DFT results

SevenNet-0+D3(BJ) (machine-learned potential) predicts that Ga4TeSeS2 (space group P3m1) has a V/N of 24.1 Å³/atom.